First-principles data

compound; symmetry; system; functional; remark; electron affinity [eV]; observed
(100)-oriented ordered CdS0.5Te0.5 surface; Pmn2_1; 8.7 Å thick film; r²SCAN+D3(BJ); -; 3.9; -
CaPb2O2Cl2; C2/m; two-dimensional crystal, number of layers: 2; vdW-DF3-opt2; -; 3.5; -
Ge2SeTe; R3m; (11-20) surface, 8.2 Å film; DFT-r2SCAN; -; 4.1; -
Mg2ZnN2; I4/mmm; (110) surface, 6.6 Å film; rev-vdW-DF2; -; 3.7; -
Sb2SSeI2; Pm; two-dimensional crystal, 1L nanosheet; TASK; doubtful; 4.0; -
(11-20)-oriented ordered In0.25Ga0.5Al0.25P surface; P3m1; 7.8 Å thick film; HISS; -; 3.6; -
(11-20)-oriented Cs2SiH6 surface; P-3m1; 8.6 Å thick film; DFT-HSE06; -; 1.8; -
ordered GaTe0.25Se0.25S0.5; -; As-for-Se substitution in a sheet, substitution level 1/4; DFT-HSE06; doubtful; 5.1; -
CuInS2; Pnma; (100) surface, 19.2 Å film; DFT-HSE06; -; 4.8; CuInS2 (chalcopyrite, I-42d): electron affinity = 4.04 eV
TiO2; Pnma; (001) surface, 9.0 Å film; WC; -; 4.1; TiO2 (phase not stated): electron affinity = 4.1 eV
La2OS2; -; (010) film, about 8 Å thick (on the ordered crystal's own axes); DFT-HSE06; -; 2.3; -
(100)-oriented CsAuS surface; Cmcm; 10.4 Å thick film; DFT-PBEsol; -; 2.3; -
(11-20)-oriented ordered In0.6Ga0.4As0.8Sb0.2 surface; R3m; 6.4 Å thick film; DFT-HSE06; -; 4.4; -
(110)-oriented Cd2OSe surface; I-42d; 5.9 Å thick film; HISS; -; 4.0; -
PbZnTe2; -; two-dimensional crystal; DFT-r2SCAN; doubtful; 4.1; -
ZrTiGe2O8; Cmm2; (010) surface, 9.8 Å film; HISS; -; 5.1; -